## CsSrPd3Sb3 (Pmmm)
r²SCAN+rVV10 results
net magnetization: 0.00 μB per atom

## Ba2PbUO6 (P2_1/c)
DFT-HSE06 results
theoretical smallest direct gap: 3.00 eV